First-principles data

TiZn2ON2 (space group Cmc21) was studied in DFT-r2SCAN, where its modulus of rigidity equals 51 GPa and its Young modulus equals 135 GPa. Within DFT-r2SCAN, the (11-21) surface of Sr2Rh12Si7 (space group P-6) is found to have a surface energy σ of 1.82 J m⁻². Within r2SCAN+rVV10, the (120) surface of LiGaO2 (space group Pna21) is found to have a surface energy σ of 1.60 J m⁻². Ga2Ca3Si2 (space group Immm) was studied in DFT-r2SCAN, where its volume equals 23.5 Å³ per atom. Within r2SCAN+rVV10, Zn12Cu6Ni (space group R-3) is found to have a calculated band gap of 0.00 eV. Within r2SCAN+rVV10, Ge3TeSe2 (space group P3m1) is found to have a magnetic moment of 0.00 μ_B/atom. Within phonons at Γ and the response to a field (r2SCAN), CuCd2AlS4 (space group I-4) (temperature: 600, bands: hse06, carriers: holes, doping: 19) is found to have an εs (AMSET input) of 8.9 and an effective polar optical phonon energy of 35 meV. Na2Se2 (space group P63/mmc) was studied in DFT-r2SCAN, where its magnetic moment equals 0.00 μ_B/atom. La4O4SeS2 (space group Amm2) was studied in Boltzmann equation in r2SCAN, where its off-diagonal share of the lattice thermal conductivity at 300 K from r2SCAN Boltzmann transport equals 3.05 %, its lattice thermal conductivity anisotropy ratio κ_max/κ_min at 300 K (BTE, r2SCAN) equals 2.07, its smallest principal value of the lattice thermal conductivity tensor at 300 K from the Boltzmann transport equation with r²SCAN equals 3.87 W/m-K, its mean ratio of phonon line width to phonon frequency at 300 K (DFT-BTE, r2SCAN) equals 1.79 %, its lattice thermal conductivity (κxx + κyy + κzz)/3 at 300 K (r2SCAN, BTE) equals 6.28 W/m-K and its r2SCAN orientationally averaged lattice thermal conductivity κ_lat for 20 nm grains at 300 K equals 2.62 W/m-K. The (10-1) surface of Ta2TeSe2 (space group P21/m) was studied in r2SCAN+rVV10, where its surface energy σ equals 0.37 J m⁻². Within DFT-r2SCAN, ZrCu4Te4 (space group P-43m) (temperature: 300) is found to have a r2SCAN Boltzmann-transport lattice thermal conductivity κl along the best-conducting direction at 300 K of 3.58 W/m-K, a κL (avg., isotopically pure, 300 K, r2SCAN-BTE) of 3.61 W/m-K, a relative weight of four-phonon processes in the scattering of heat-conducting phonons at 300 K (r2SCAN Boltzmann transport) of 11.0 %, a phonon mean-free-path at a normalised accumulated thermal conductivity of 0.5 at 300 K (Peierls–Boltzmann equation, r²SCAN) of 85.4 nm, a BTE-calculated LTC along the a axis at 300 K using r2SCAN of 3.58 W/m-K and a r2SCAN lattice thermal conductivity κL in the b direction at 300 K from the phonon Boltzmann equation of 3.58 W/m-K. AgMg2InTe4 (space group I-42m) was studied in DFT-HSE06, where its calculated smallest valence-to-conduction band separation at the same k-point equals 2.01 eV. The (010) surface of HgZn2Te3 (space group Imm2) was studied in DFT-r2SCAN, where its surface energy σ equals 0.24 J m⁻². VCa5O6 (space group C2/m) was studied in DFT-r2SCAN, where its calculated band gap equals 1.89 eV. A (130)-oriented surface of Ba5OS4 (space group I4) was studied in r2SCAN+rVV10, where its valence band maximum below the vacuum level equals 4.24 eV. Within PBE0, GeAs4O12 (space group Pbcn) is found to have a PBE0 band gap of 5.09 eV. Li5NCl2 (space group R-3m) was studied in optB86b-vdW, where its magnetic moment equals 0.00 μ_B/atom. Within DFT-r2SCAN, ZrBa7N6 (space group Pbcn) is found to have a density of 5.76 g/cm3, a formation energy with respect to competing phases of 36 meV/atom and an E_coh per atom of 4.33 eV atom⁻¹. Ga3Pt5 (space group Cmmm) was studied in DFT-r2SCAN, where its magnetic moment equals 0.00 μ_B/atom. Within DFT-r2SCAN, Hg4PdSr (space group Cmcm) is found to have a volume of 24.6 Å³ per atom. A (114)-oriented surface of InPt7Ca2P3 (space group I-4m2) was studied in DFT-r2SCAN, where its vacuum work function equals 4.49 eV. Within r2SCAN+D4, a (131)-oriented surface of Ge5Te6 (space group C2/m) is found to have a surface energy σ of 0.30 J m⁻². VBiSr2O6 (space group Cmc21) was studied in DFT-r2SCAN, where its volume equals 16.6 Å³ per atom. InYTe2 (space group R-3m) was studied in r2SCAN+rVV10, where its modulus of rigidity equals 22 GPa and its Young modulus equals 54 GPa. A (100)-oriented surface of ZrLa3O (space group Pm-3m) was studied in DFT-PBEsol, where its surface energy σ equals 0.98 J m⁻². Within DFT-r2SCAN, scheelite SrWO4 (space group I41/a) is found to have a r2SCAN high-frequency relative permittivity of 3.35. VTiC2 (space group R-3m) was studied in isotropic Eliashberg theory in r2SCAN, where its Tc obtained from the isotropic Eliashberg equations with the r²SCAN functional equals 4.8 K. Within DFT-r2SCAN, the (201) surface of Zr4Ga2S (space group Pbam) is found to have a surface energy σ of 1.15 J m⁻². CuGeO3 (space group R-3) was studied in Boltzmann equation in r2SCAN+U, where its off-diagonal share of the phonon thermal conductivity at 300 K in an r2SCAN+U BTE calculation equals 13.49 % and its r2SCAN+U BTE mode-averaged phonon linewidth normalized by frequency at 300 K equals 1.73 %. Cu3Pd4 (space group C2/m) was studied in DFT-r2SCAN, where its √⟨v_F²⟩ equals 3.34 10⁵ m/s, its plasma frequency along the a axis equals 3.76 eV, its intraband plasma frequency for b-axis polarisation equals 4.33 eV and its intraband plasma frequency for c-axis polarisation equals 3.90 eV. Y2SrO4 (space group Pnma) (temperature: 300, mass of: O, mass: 32.1) was studied in Boltzmann equation in r2SCAN, with O's mass set to 32.1, where its κl,avg (300 K, BTE, r2SCAN, mass of one element modified) equals 3.64 W/m-K, its largest principal value of the r2SCAN BTE lattice thermal conductivity tensor at 300 K with the mass of one element artificially altered equals 5.85 W/m-K, its lattice thermal conductivity along the least conductive direction at 300 K (BTE, r2SCAN, one element's atomic mass modified) equals 2.46 W/m-K, its ratio of maximum to minimum directional lattice thermal conductivity at 300 K from the Boltzmann transport equation with r2SCAN and an altered atomic mass for one element equals 2.38, its κ_lat (avg., isotopically pure, 300 K, r2SCAN-BTE, mass of one element modified) equals 3.65 W/m-K and its mean relative phonon linewidth at 300 K (BTE, r2SCAN, one element's mass changed) equals 2.09 %. Within DFT-r2SCAN, MnRb2Cl6 (space group Fm-3m) (remark: without scattering by spins) is found to have a BTE-calculated LTC along the a axis at 300 K using r2SCAN of 0.76 W/m-K, a r2SCAN lattice thermal conductivity κL in the b direction at 300 K from the phonon Boltzmann equation of 0.76 W/m-K, a κL,c(300 K) from DFT (r2SCAN) + phonon BTE of 0.76 W/m-K, a κL (avg., isotopically pure, 300 K, r2SCAN-BTE) of 0.76 W/m-K and a r2SCAN Boltzmann-transport lattice thermal conductivity κl along the best-conducting direction at 300 K of 0.76 W/m-K.